[r2SCAN+U] LaCeTi₂O₆ in Pmn2₁, orthorhombic: Ti quadrupolar coupling constant CQ (absolute value) = 37.9 MHz, highest pure quadrupole resonance frequency of titanium = 7.70 MHz
[r2SCAN] LuScO₃ in Pnma, orthorhombic: Sc quadrupolar coupling constant CQ (absolute value) = 12.3 MHz, highest pure quadrupole resonance frequency of scandium = 2.50 MHz
[r2SCAN] ZrPt₂Zn₃ in P6/mmm, hexagonal: Zn quadrupolar coupling constant CQ (absolute value) = 21.8 MHz, highest pure quadrupole resonance frequency of zinc = 6.01 MHz
[r2SCAN] LaMgAg₂ in P6₃/mmc, hexagonal: Mg quadrupolar coupling constant CQ (absolute value) = 9.32 MHz, highest pure quadrupole resonance frequency of magnesium = 2.80 MHz, electric field gradient Vzz at Ag = 4.29 ×10²¹ V/m², EFG asymmetry parameter η at the Ag site = 0.00
[r2SCAN+U] scheelite CeNbO₄: O quadrupolar coupling constant CQ (absolute value) = 0.885 MHz, highest pure quadrupole resonance frequency of oxygen = 0.260 MHz
[r2SCAN] ScZr₁₄Ti in Amm2, orthorhombic: Ti quadrupolar coupling constant CQ (absolute value) = 4.84 MHz, highest pure quadrupole resonance frequency of titanium = 1.02 MHz
[r2SCAN+rVV10] Ca2CeN2 in R-3m: N quadrupolar coupling constant CQ (absolute value) = 0.295 MHz, highest pure quadrupole resonance frequency of nitrogen = 0.221 MHz
[r2SCAN] Sc₂O₂Te in P6₃/mmc, hexagonal: O quadrupolar coupling constant CQ (absolute value) = 1.47 MHz, highest pure quadrupole resonance frequency of oxygen = 0.442 MHz, electric field gradient Vzz at Te = 11.8 ×10²¹ V/m², EFG asymmetry parameter η at the Te site = 0.00
[r2SCAN] Ca₆EuO(PO₄)₄ in R3̄m, rhombohedral: Eu quadrupolar coupling constant CQ (absolute value) = 329 MHz, highest pure quadrupole resonance frequency of europium = 98.7 MHz
[r2SCAN+U] CaGe₂VO₆ in C2/c, monoclinic: Ge quadrupolar coupling constant CQ (absolute value) = 53.5 MHz, highest pure quadrupole resonance frequency of germanium = 8.65 MHz, electric field gradient Vzz at V = 0.51 ×10²¹ V/m², EFG asymmetry parameter η at the V site = 0.57, V quadrupolar coupling constant CQ (absolute value) = 0.645 MHz, highest pure quadrupole resonance frequency of vanadium = 0.134 MHz
[r2SCAN] AcCuAsH in P3m1: H quadrupolar coupling constant CQ (absolute value) = 0.0052 MHz, highest pure quadrupole resonance frequency of hydrogen = 0.0039 MHz
[r2SCAN] VMo₄Si₃ in I4/mcm, tetragonal: Mo quadrupolar coupling constant CQ (absolute value) = 1.79 MHz, highest pure quadrupole resonance frequency of molybdenum = 0.488 MHz